{"compound": "Ba₄I₂PbSe", "space_group": "#10", "system": "substitutional sulfur impurity at the iodine site (site 1 of 2), 1/8 substitution", "method": "HSE06 hybrid DFT", "substitutional energy [eV]": -0.24}
{"compound": "PSSc₄Se₂", "space_group": "#10", "system": "substitutional iodine impurity at the sulfur site, 1/4 substitution", "method": "r²SCAN+SOC", "remark": "doubtful: it includes the strain energy of another functional's geometry", "substitutional energy [eV]": 3.49}
{"compound": "HfPt₄S₂Se₈", "system": "substitutional bromine impurity at the selenium site (site 6 of 8) in a sheet, 1/16 substitution", "method": "DFT (PBEsol)", "remark": "doubtful: this method may have relaxed the cell to another structure than the given one", "substitutional energy [eV]": 0.60}
{"compound": "alpha-chromium", "system": "lutetium at a substitutional site, 1/32 substitution", "method": "optB88-vdW", "remark": "doubtful: it includes the strain energy of another functional's geometry", "substitutional energy [eV]": 2.29}
{"compound": "Al₂Ga₃P₅", "space_group": "#5", "system": "substitutional antimony impurity at the phosphorus site (site 3 of 3), 1/15 substitution", "method": "HSE06 hybrid DFT", "substitutional energy [eV]": 1.08}
{"compound": "Mn₃RuS₆", "space_group": "#148", "system": "substitutional nickel impurity at the manganese site (site 1 of 2), 1/9 substitution", "method": "r2SCAN meta-GGA", "remark": "not the ground state", "substitutional energy [eV]": 1.26}
{"compound": "Au₂MgSc₃", "space_group": "#26", "system": "substitutional indium impurity at the magnesium site, 1/4 substitution", "method": "r2SCAN meta-GGA", "substitutional energy [eV]": -0.23}
{"compound": "Ba3Mg2Cu2Sb4", "space_group": "P-3m1", "system": "Bi substituting for Sb (4-fold site), 1 in 16", "method": "HSE06 hybrid DFT", "remark": "doubtful: it includes the strain energy of another functional's geometry", "substitutional energy [eV]": 0.42}
{"compound": "BaBr₅CsLi₂", "space_group": "#123", "system": "substitutional sulfur impurity at the bromine site (6-fold site), 1/20 substitution", "method": "r2SCAN meta-GGA", "substitutional energy [eV]": 3.08}
{"compound": "Al₃As₄In₃Sb₂", "space_group": "#3", "system": "substitutional cadmium impurity at the indium site (next to 2 As and 2 Sb), 1/6 substitution", "method": "DFT (PBEsol)", "remark": "doubtful", "substitutional energy [eV]": 0.53}
{"compound": "Ca8BiSb5", "space_group": "I-4", "system": "In substituting for Sb (site 1 of 2), 1 in 10", "method": "DFT (PBEsol)", "substitutional energy [eV]": 1.03}
{"compound": "AuC₂Ti₄Zn", "space_group": "#187", "system": "substitutional silicon impurity at the carbon site, 1/8 substitution", "method": "MACE-MPA-0 (machine-learned potential)", "substitutional energy [eV]": 3.10}
{"compound": "rock-salt TaC", "space_group": "Fm-3m", "system": "Pd substituting for Ta, 1 in 16", "method": "optB86b-vdW", "remark": "doubtful: it includes the strain energy of another functional's geometry", "substitutional energy [eV]": 4.98}
{"compound": "Mo6IrCu", "space_group": "Pm-3", "system": "Pt substituting for Cu, 1 in 4", "method": "HSE06 hybrid DFT", "substitutional energy [eV]": -1.23}
{"compound": "As₄MoP₄Ta₃", "space_group": "#8", "system": "substitutional tungsten impurity at the tantalum site (next to 5 As, 3 P and 3 Ta), 1/9 substitution", "method": "r2SCAN meta-GGA", "substitutional energy [eV]": 1.30}
{"compound": "Ti8C4O3", "space_group": "C2/m", "system": "S substituting for C (site 3 of 3), 1 in 8", "method": "PET-MAD-S 1.6 (machine-learned potential)", "substitutional energy [eV]": 0.32}
{"compound": "PtOF2", "system": "Cl substituting for F (2-fold site) in a sheet, 1 in 16", "method": "DFT (PBEsol)", "remark": "doubtful: the cell isn't fully relaxed", "substitutional energy [eV]": 1.16}
{"compound": "AlB₄InN₆", "space_group": "#156", "system": "substitutional lead impurity at the aluminum site, 1/4 substitution", "method": "DFT (PBEsol)", "substitutional energy [eV]": 8.99}
{"compound": "Ga₄Nb₅", "space_group": "#193", "system": "substitutional indium impurity at the gallium site (9-fold site), 1/16 substitution", "method": "HSE06 hybrid DFT", "substitutional energy [eV]": 1.08}
{"compound": "MgPt₆Ti", "space_group": "#123", "system": "substitutional niobium impurity at the titanium site, 1/4 substitution", "method": "PET-OMat-S (machine-learned potential)", "substitutional energy [eV]": 0.74}
{"compound": "HfSe₈TaZr₂", "space_group": "#12", "system": "substitutional antimony impurity at the selenium site (site 4 of 4), 1/16 substitution", "method": "HSE06+D3(BJ)", "remark": "doubtful: it includes the strain energy of another functional's geometry", "substitutional energy [eV]": 2.55}
{"compound": "Au₂Ti", "space_group": "#139", "system": "substitutional platinum impurity at the titanium site, 1/9 substitution", "method": "DFT (PBEsol)", "substitutional energy [eV]": 1.96}
{"compound": "magnesium silver antimonide", "space_group": "#120", "system": "substitutional tellurium impurity at the antimony site, 1/8 substitution", "method": "r2SCAN meta-GGA", "substitutional energy [eV]": 0.12}
{"compound": "Mo12PtGe3", "space_group": "Pmmm", "system": "Sn substituting for Ge (site 2 of 2), 1 in 6", "method": "PET-MAD-S 1.6 (machine-learned potential)", "substitutional energy [eV]": 0.89}
{"compound": "MgMoN₂", "space_group": "#194", "system": "substitutional lanthanum impurity at the molybdenum site, 1/8 substitution", "method": "r²SCAN+rVV10", "substitutional energy [eV]": 6.02}
{"compound": "Cs2NaFeBr6", "space_group": "I4/mmm", "system": "Ra substituting for Cs, 1 in 6", "method": "HSE06 hybrid DFT", "remark": "not the ground state; doubtful: it includes the strain energy of another functional's geometry", "substitutional energy [eV]": -2.25}
{"compound": "Sr2ZnIn2", "space_group": "C2/m", "system": "Li substituting for Zn, 1 in 6", "method": "r²SCAN+D3(BJ)", "substitutional energy [eV]": 0.21}
{"compound": "AlFe₂Si", "space_group": "#123", "system": "substitutional cobalt impurity at the iron site, 1/16 substitution", "method": "r²SCAN+rVV10", "remark": "doubtful: it includes the strain energy of another functional's geometry", "substitutional energy [eV]": -0.83}
{"compound": "HfSe₈Ti₂Zr", "system": "substitutional bromine impurity at the selenium site (next to 2 Ti and 1 Zr) in a sheet, 1/32 substitution", "method": "GAM", "remark": "doubtful: it includes the strain energy of another functional's geometry", "substitutional energy [eV]": -0.88}
{"compound": "scheelite-type lanthanum arsenate", "system": "substitutional antimony impurity at the arsenic site, 1/10 substitution", "method": "mBEEF", "remark": "doubtful: it includes the strain energy of another functional's geometry", "substitutional energy [eV]": 0.58}
{"compound": "BaAuZnIn", "space_group": "R3m", "system": "Ge substituting for In, 1 in 8", "method": "HSE06 hybrid DFT", "substitutional energy [eV]": 0.22}
{"compound": "Ag₅Ba₂LaS₆", "space_group": "#12", "system": "substitutional oxygen impurity at the sulfur site (next to 5 Ag), 1/12 substitution", "method": "HSE06 hybrid DFT", "remark": "doubtful: it includes the strain energy of another functional's geometry", "substitutional energy [eV]": 0.35}